Simulation summary

Q: What does HSE06-D3(BJ) on r2SCAN+rVV10 geometries give for a bilayer of α-In2Se3 (fourfold side up) on α-In2Se3 (fourfold side down) midway between AbBcA BaCcB and AbBcA CbAaC stacking (at +2% biaxial strain, sites lettered from the bottom, anions in capitals) (remark: not checked against measurements; sensitive to the layer spacing, which this method didn't relax)?
A: The E − E(AbBcA BaCcB) is 38.30 meV per unit cell.

Task: estimate the r2SCAN+rVV10 result for a bilayer of α-In2Se3-type Ga2S3 (fourfold side up) on α-In2Se3-type Ga2S3 (fourfold side down) in AbBcA AcBbA stacking (sites lettered from the bottom, anions in capitals) (remark: not checked against measurements).
Answer: E − E(AbBcA BaCcB) 71.33 meV per unit cell and vdW gap d$_{vdW}$ (atomic plane to atomic plane) 3.798 Å

Task: estimate the r2SCAN+rVV10 result for a bilayer of α-In2Se3-type In2S3 (fourfold side up) on α-In2Se3-type In2S3 (fourfold side down) midway between AbBcA BaCcB and AbBcA CbAaC stacking (sites lettered from the bottom, anions in capitals) (remark: not checked against measurements; a layer's own planes slip at some shifts, so it may keep its form only by symmetry).
Answer: E − E(AbBcA BaCcB) 21.46 meV per unit cell and vdW gap d$_{vdW}$ (atomic plane to atomic plane) 3.131 Å

Task: estimate the r2SCAN+rVV10 result for a bilayer of α-In2Se3-type Ga2Se3 (fourfold side up) on α-In2Se3-type Ga2Se3 (fourfold side down) midway between AbBcA BaCcB and AbBcA CbAaC stacking (sites lettered from the bottom, anions in capitals) (remark: not checked against measurements).
Answer: E − E(AbBcA BaCcB) 16.59 meV per unit cell and vdW gap d$_{vdW}$ (atomic plane to atomic plane) 3.354 Å